compound  symmetry  system  functional  remark  result
4H-SiC  -  O in an interstitial position complexed with a Si antisite on the C site, 4H polytype, charge -2, on the C site with 4 Si at 1.88 to 1.90 Å, atom: C with 4 Si at 1.80 to 1.95 Å and 1 O at 2.33 Å, 2.3 Å from the defect  HSE06 ΔSCF on r2SCAN geometries  such values missed their lab check  C 1s XPS chemical shift vs. the equivalent site in the defect-free crystal -1.53 eV; C 1s core-level shift with respect to the site-averaged pristine bulk value -1.50 eV
Ru2Al3 intermetallic  I4/mmm, #139  vacancy-mediated Pd diffusion, initial configuration Pd on Al site plus V(Al), ground-state pair has Pd shifted to the Ru site  PBEsol on r2SCAN geometries  not checked against measurements; an upper bound; activation energies built on it missed their lab check  Em in the (001) plane 1.33 eV; upper bound on the 3D migration barrier 2.94 eV; highest transition-state energy among the impurity hops, referenced to the ground-state impurity–vacancy complex 0.51 eV
single Co atom adsorbed on the Al(111) surface at a biaxial tensile strain of 1.5%  -  -  PBEsol  not checked against measurements; the adatom is metastable, as it's lower once it enters or rearranges the surface; functionals disagree on its spin  activation energy for adatom hopping along the easiest direction 0.484 eV
reaction Rh(C2H4)2(acac)* → Rh(C2H4)2* + acac* on Rh(211) precovered with 7.9 O per nm²  -  1.78 nm² cell, acac: acetylacetonate  optB88-vdW//rev-vdW-DF2  the same calculation in rev-vdW-DF2 missed its lab check on clean surfaces' barriers; the barrier may be too high, as the path starts above the reactants' lowest state; the saddle has no imaginary mode on a rigid slab; the layer rearranges into a higher form than its reference, and a lower one may exist; any barrier to entering the layer is left out; DFT didn't follow the whole path  apparent activation barrier, referenced to the gas-phase reactant -0.42 eV